HSE06 on r2SCAN geometries gives an H that isn't a hydroxyl's at interstitial H (charge 0; with a neutral H atom or a hole on O) in a-InGaZnO4 obtained at a quenching rate of 270 K ps⁻¹ (remark: a learned potential made the glass; such forms are almost never the stable ones; some sites aren't minima in HSE06; most sites ionize in HSE06) a site-averaged isotropic hyperfine constant of ¹H (8 sites) of 872 MHz, a lowest of 8 site values of the isotropic ¹H hyperfine parameter of 637 MHz, a maximum isotropic hfc constant for ¹H (8 sites) of 1072 MHz and a 1σ width of the distribution of ¹H isotropic hyperfine couplings over 8 sites of 151 MHz.